(100)-oriented HfInIr₂ surface [I4/mmm], film 4.3 angstroms in thickness by optB88-vdW (remark: doubtful: it includes the strain energy of another functional's geometry) => γ_surf 1.93 J/m2